Computed values

Crystal & Space group & Theory & Formation enthalpy [eV atom⁻¹] & experiment \\
\hline
LuCd$_4$O(BO$_3$)$_3$ & Cm, #8 & r2SCANh & -2.3 & - \\
LaTi$_2$Al$_{20}$ & Fd$\bar{3}$m, #227 & HSE & -0.3 & - \\
HgCdSBr & Cmmm, #65 & r2SCAN0 & -0.4 & - \\
matlockite-type SrClF & P4/nmm & r²SCAN & -3.6 & - \\
pyrite-type osmium ditelluride & - & OFR2 & -0.1 & - \\
tetragonal sodium thioantimonate & - & optB86b-vdW & -0.8 & - \\
B2 HoRh & - & B3LYP & -1.2 & formation enthalpy -174 kJ/mol, or -0.904 eV/atom (298 K, high temperature calorimetry) \\
praseodymium calcium oxyborate & Cm, #8 & r2SCAN+D4 & -3.2 & - \\